Simulation summary

Task: estimate the PET-OMAD-S (machine-learned potential) result for AuAg (space group R$\bar{3}$m).
Answer: average volume per atom 16.7 Å^3/atom

Task: estimate the HSE result for K$_{2}$TiTaO$_{6}$ (space group Fm$\bar{3}$m).
Answer: average volume per atom 12.3 Å^3/atom

Task: estimate the HSE06+D3(BJ) result for SOF2 (space group Pca21).
Answer: average volume per atom 17.4 Å^3/atom

Task: estimate the HSE result for Nb$_{3}$Pd (space group Cmmm).
Answer: average volume per atom 16.9 Å^3/atom